Computed values

HISS run on ZrS2Br2 (C2/m, monoclinic), nanosheet, 2 layers thick finished: IP = 7.13 eV